Calculated properties

amorphous Lu2Si2O7 on GaN
functional: dielectric-dependent PBE0
remark: a learned potential made the glass
calculated insulator gap: 7.419 eV